- Mn$_{3}$GeH (Pm$\bar{3}$m): r²SCAN formation energy -0.1 eV/atom
- Cs2LiCoCl6 (Pnnm): r2SCAN+rVV10 formation energy -1.8 eV/atom
- RbH (Pm-3m): r²SCAN formation energy -0.2 eV/atom [observed: RbH (fcc): formation enthalpy -52.3 kJ/mol]
- intermetallic Rb$_{3}$Au$_{6}$Hg (Cmmm): r²SCAN formation energy -0.3 eV/atom
- CoMnPN$_{3}$ (P2$_{1}$): r2SCAN+rVV10 formation energy -0.5 eV/atom
- Na$_{4}$TeO$_{5}$ (P$\bar{1}$): r²SCAN formation energy -1.7 eV/atom
- Mo(OH)$_{3}$ (R3c): r2SCAN+U+rVV10 formation energy -1.4 eV/atom
- Ru2FeGa (P4/mmm): r²SCAN formation energy -0.2 eV/atom
- ThTe$_{2}$Se (P2$_{1}$/m): r²SCAN formation energy -1.4 eV/atom
- Rh$_{4}$Pt$_{4}$Sb (rhodium platinum antimonide) (I4/mmm): r²SCAN formation energy -0.1 eV/atom
- Pb$_{2}$ReO$_{4}$F$_{3}$ (Cc): r2SCAN+rVV10 formation energy -2.1 eV/atom
- NbBS (R3m): r2SCAN+rVV10 formation energy -1.1 eV/atom